Simulation summary

Q: What does DFT (PBEsol) give for neutral In on the Au site (In(Au)) (site 2 of 2) in Au4InSb in #13 (24-atom host supercell)?
A: The near-Fermi-level density of states (DOS, window half-width ≈ 0.4 eV) is 0.357 states/eV per atom.